Computed values

the reactant complex of the gas-phase ligand exchange MoO2(acac)2 + AlCl3 → MoO2(acac)Cl + Al(acac)Cl2, singlet; acac: acetylacetonate by ωB97M-V//ωB97X-D3(BJ) (ωB97X-V for some structures) (remark: not checked against measurements) → ΔH_298 with respect to the isolated reactants -178.0 kJ mol⁻¹
amorphous SiO2 between W(110) electrodes with 1.8 more O per nm², W atom (bonded to 1 O at 2.16 Å, 1 Si at 2.61 Å and 8 W at 2.65 to 3.25 Å; 2.0 Å from the defect's centre; in the electrode's outer plane) at an O vacancy (1.7 Å into the amorphous SiO2 from the electrode's outer plane) in a stack by LAK ΔSCF on r2SCAN geometries (remark: atoms' shifts narrowly missed their lab check; one small model of the interface; the stack has a lower, rebuilt form) → W 4f7/2 core-electron binding energy (CEBE) from the Fermi level, with one-line calibration to experiment 31.05 eV, ΔBE of W 4f (reference: mean line inside the electrode, defect absent) -0.13 eV